First-principles data

## reduced-density amorphous InGaZnO4 (ρ = 4.75 g cm⁻³), In atom (neighbours O at 2.09, 2.09, 2.12, 2.13 and 2.23 Å; nearest metal Ga at 2.98 Å; 2.83 Å from the defect) at interstitial H (charge 0; as H on metal; nearest metals Zn at 1.7 Å, In at 2.6 Å, In at 2.8 Å, In at 3.0 Å and Ga at 3.2 Å)
LAK on r2SCAN geometries results
remark: a learned potential made the glass; the structure isn't a minimum in HSE06; this form is never the stable one in HSE06
s-orbital spin population in the atom's PAW sphere: -0.002 electrons
α minus β p-electron population in the atom's PAW sphere: -0.002 electrons
d component of the site-projected spin magnetisation (PAW sphere): 0.000 electrons